Calculated properties

We ran RPBE//rev-vdW-DF2 on the surface reaction IrCl2(ads) + H(ads) → IrCl(ads) + HCl(ads) on Ir(111) (remark: this method puts whole depositions too far uphill; a bond is so stretched that an adsorbate may be little more than its pieces) and found that its ΔEr (each adsorbed species calculated separately) is 0.79 eV.
When the reaction Hf(OtBu)4 → C16H35HfO4* + H* (by C-H scission; Hf(OtBu)4 = tetrakis(tert-butoxo)hafnium) at a full inhibitor layer of trimethoxy(propyl)silane (bound by Si(nPr)(OMe)3 → SiC5H13O2* + CH2O* + ½ H2; 2.0 per nm²) on bare W(110) (1.48 nm² cell) is calculated with r2SCAN+rVV10 (remark: not checked against measurements; the inhibitors move aside, over an unknown barrier), the reaction energy from the separated reactants to the adsorbed products is 0.07 eV.
We ran rev-vdW-DF2//r2SCAN+rVV10 on the reaction GeCl2(g) → GeCl2* (addition to dangling bonds; the Ge atom bridges the two sites) at neighbouring atoms of two dimers in one row (bare Si and bare Si) on bare Si(001)-2×1 surface (in-plane supercell area 2.36 nm²) (remark: not checked against measurements; a state with two lone dangling bonds may have a lower, spin-polarized form) and found that its energy of reaction, from isolated reactants to product is -1.47 eV.
We ran optB88-vdW//r2SCAN+rVV10 on the reaction Hf(OiPr)4 → Hf(OiPr)3* + OiPr* (with further changes of bonds; Hf(OiPr)4 = tetraisopropoxohafnium) on Cu2O(100) with a bridging OH density of 5.6 nm⁻², as a model of the native oxide on Cu (in-plane cell area 1.43 nm²) (remark: not checked against measurements; other bonds change too) and found that its ΔE_rxn (separated reactants → adsorbed products, surface annealed) is -1.71 eV.
When the reaction Ni(CH3C(O)CHC(CH2)O)(acac)* → Ni(acac)* + CH3C(O)CHC(CH2)O* on Si-terminated NiSi2(111) (acac: acetylacetonate) is calculated with optB88-vdW//rev-vdW-DF2 (remark: this method puts whole depositions too far uphill), the ΔEr (each adsorbed species calculated separately) is -0.63 eV.
We ran RPBE//rev-vdW-DF2 on Mo(C6H6)(CO)3* → Mo(C6H6)(CO)2* + CO* on Mo(110) (remark: this method puts whole depositions too far uphill) and found that its ΔEr (each adsorbed species calculated separately) is -0.39 eV.
We ran optB88-vdW//rev-vdW-DF2 on scission of chemisorbed SiClF into adsorbed SiCl and adsorbed F on CsCl-type RuSi(110) with Ru/Si termination (remark: not checked against measurements) and found that its ΔEr (each adsorbed species calculated separately) is 0.62 eV.
We ran RPBE//rev-vdW-DF2 on the elementary step *CHNH → *HCN + *H on the Si/Ti-terminated (131) facet of TiSi2 (C54 structure, a < b < c) (remark: not checked against measurements; the surface itself rearranges) and found that its ΔEr (each adsorbed species calculated separately) is 0.44 eV.
When CH4(ads) → CH3(ads) + H(ads) on Rh(111) with a preadsorbed CH3 density of 6.0 nm⁻² (slab cell with a surface area of 1.01 nm²) is calculated with rev-vdW-DF2 (remark: not checked against measurements; the search may have missed a lower arrangement of the layer), the ΔEr (each adsorbed species calculated separately) is 0.19 eV.
When the reaction Ru(EtCp)2 → C14H17Ru* + H* (by C-H scission; Ru(EtCp)2 = bis(ethylcyclopentadienyl)ruthenium) on model native oxide of W: a-WO3, 4.1 OH nm⁻² (in-plane cell area 1.46 nm²) is calculated with HSE06-D3(BJ)//r2SCAN+rVV10 (remark: not checked against measurements; its electronic state is in doubt; one patch of a glass that a learned potential made), the reaction energy from the separated reactants to the adsorbed products is 0.11 eV.
We ran r2SCAN+rVV10//rev-vdW-DF2 on the reaction CHNCH2CH2N* → NCH2CH2N* + CH* on Al/Ni-terminated NiAl(110) (remark: not checked against measurements) and found that its ΔEr (each adsorbed species calculated separately) is -0.23 eV.
When the bond-scission step SiH2N(C(CH3)(NCH(CH3)2))(CH(CH3)2)(ad) → H(ad) + SiHN(C(CH3)(NCH(CH3)2))(CH(CH3)2)(ad) on the Si-terminated (111) facet of CoSi2 is calculated with r2SCAN+rVV10//rev-vdW-DF2 (remark: not checked against measurements), the ΔEr (each adsorbed species calculated separately) is -0.21 eV.
We ran rev-vdW-DF2 on the reaction SiHI(a) → SiH(a) + I(a) on RhSi(011) in the MnP structure with Si termination (axes b < a < c) (remark: not checked against measurements) and found that its ΔEr (each adsorbed species calculated separately) is 0.03 eV.
When the reaction Hf(NMe2)4 → C8H23HfN4* + H* (by C-H scission; Hf(NMe2)4 = tetrakis(dimethylamido)hafnium) at a full inhibitor layer of butanoic acid (bound by nPrCOOH → C4H7O2* + ½ H2; 6.3 per nm²), less one molecule per cell, on bare Ru(0001) slab (in-plane cell area 1.57 nm²) is calculated with optB88-vdW//r2SCAN+rVV10 (remark: not checked against measurements; a product has no bond to the surface, and might desorb), the reaction energy from the separated reactants to the adsorbed products is 0.58 eV.
We ran r2SCAN+rVV10//rev-vdW-DF2 on CHNH2* → NH2* + CH* on Co(0001) (remark: not checked against measurements) and found that its ΔEr (each adsorbed species calculated separately) is -0.35 eV.
When cyclo[CCCHCHCH]* → CCHCHCHC* on the Al-terminated (110) slab of Al3Ti is calculated with optB88-vdW//rev-vdW-DF2 (remark: not checked against measurements), the ΔEr (each adsorbed species calculated separately) is 0.35 eV.
We ran rev-vdW-DF2//r2SCAN+rVV10 on the reaction Cl* + H* → HCl(g) (recombinative desorption) at neighbouring atoms of two dimers in one row (Ge-Cl and Ge-H) on H/Si(001)-(2×1), H-covered everywhere but the reaction site (in-plane supercell area 2.36 nm²) (remark: not checked against measurements) and found that its net reaction energy to the desorbed, separated products is 2.24 eV.
When the reaction Si-H + H2S → Si-SH + H2 of one molecule with one Si-H bond in a-SiN:H with 20 at.% H (Si44N62H26 model) (cleavage of one 1.48 Å bond chosen for a low-lying transition state, between an attacked Si bonded to 1 H and 3 N and a leaving H bonded to 1 Si) is calculated with r2SCAN+rVV10 (remark: this method missed its lab check on reaction energies; the glass is a bond-switching model; other bonds change too), the ΔE_rxn (vs. free molecule + empty glass, by-product removed to the gas phase, negative = favourable) is -0.55 eV.
We ran RPBE//r2SCAN+rVV10 on the reaction O-Hf(NEt2)3* → O-HfH(NEt2)2* + EtN=CHMe (β-hydride elimination; following O-H* + Hf(NEt2)4 → O-Hf(NEt2)3* + HNEt2; the grafted Hf is bonded to one O and one OH of the surface) on low-cristobalite SiO2(101) with 4.9 single silanol groups per square nanometre (in-plane supercell area 1.63 nm²) (remark: not checked against measurements; other bonds change too) and found that its surface reaction energy excluding product desorption is 1.37 eV.
When the surface reaction SiN(CH3)2(ads) + H(ads) → HN(CH3)2(ads) + Si(ads) on Si-terminated IrSi(011) (lattice parameters b < a < c) is calculated with r2SCAN+rVV10//rev-vdW-DF2 (remark: not checked against measurements), the ΔEr (each adsorbed species calculated separately) is -0.10 eV.
When bond cleavage in adsorbed SiH2N(C(CH3)(NCH(CH3)2))(CH(CH3)2) yielding the adsorbates SiHN(C(CH3)(NCH(CH3)2))(CH(CH3)2) and H on NiSi(111) with mixed Ni/Si termination is calculated with optB88-vdW//rev-vdW-DF2 (remark: not checked against measurements; the surface itself rearranges), the ΔEr (each adsorbed species calculated separately) is -0.45 eV.
When the reaction RuCl(CO)2* → Ru(CO)2* + Cl* on Al-terminated RuAl(100) is calculated with optB88-vdW//rev-vdW-DF2 (remark: this method puts whole depositions too far uphill), the ΔEr (each adsorbed species calculated separately) is -0.38 eV.
We ran rev-vdW-DF2//r2SCAN+rVV10 on the reaction CH3O3S* + H2 → MeSO3H + H* at a full inhibitor layer of methanesulfonic acid (bound by MeSO3H + OH* → CH3SO3* + H2O; 3.6 per nm²) on amorphous Al2O3 with 7.2 OH per 100 Å² of surface (in-plane cell area 1.11 nm²) (remark: r2SCAN+rVV10 missed its lab check on layers' densities and losses; one patch of a glass that a learned potential made; the reference surface relaxed to a lower form; the slab has a lower form) and found that its reaction energy from the separated reactants to the adsorbed products is 1.45 eV, its ΔE, separated reactants → separated products is 2.52 eV and its desorption energy of the gaseous by-product is 1.07 eV.
We ran RPBE//r2SCAN+rVV10 on the reaction NH2* + H2O2 → OOH* + NH3 (surface group's replacement) on amorphous Si2N2O with 1.7 NH2, 3.4 OH and 3.4 NH per nm² (in-plane supercell area 1.18 nm²) (remark: not checked against measurements; its edge-sharing tetrahedra may be unusually reactive; one patch of a glass that a learned potential made) and found that its energy of reaction between isolated reactants and isolated products is -0.38 eV, its energy of the adsorbed products relative to the separated reactants, before desorption is -0.43 eV and its desorption energy of the gaseous product is 0.05 eV.
When CH3CH2CH2C* dissociation to CH3CH2CHC* + H* on the TiN(100) surface exposing both N and Ti is calculated with r2SCAN+rVV10//rev-vdW-DF2 (remark: not checked against measurements), the ΔEr (each adsorbed species calculated separately) is 0.48 eV.
When the reaction MoO2Cl2* + H* → MoO2Cl* + HCl* on Mo/Si-terminated tetragonal MoSi2(110) is calculated with optB88-vdW//rev-vdW-DF2 (remark: this method puts whole depositions too far uphill), the ΔEr (each adsorbed species calculated separately) is 1.31 eV.
When the reaction RuCpEt(CO)2 → C9H9O2Ru* + H* (by C-H scission; RuCpEt(CO)2 = dicarbonyl(cyclopentadienyl)(ethyl)ruthenium) on bare Cu(111) (0.88 nm² cell) is calculated with RPBE//r2SCAN+rVV10 (remark: not checked against measurements), the reaction energy from the separated reactants to the adsorbed products is 1.96 eV.
We ran rev-vdW-DF2 on the reaction SiHI2* → SiHI* + I* on Si-terminated PtSi(011) (axes b < a < c) (remark: not checked against measurements) and found that its ΔEr (each adsorbed species calculated separately) is -0.43 eV.
When SiC(a) → C(a) + Si(a) over the Al/Sc-terminated Al3Sc(111) facet is calculated with rev-vdW-DF2 (remark: not checked against measurements; an adsorbed atom has sunk below the surface), the ΔEr (each adsorbed species calculated separately) is -0.88 eV.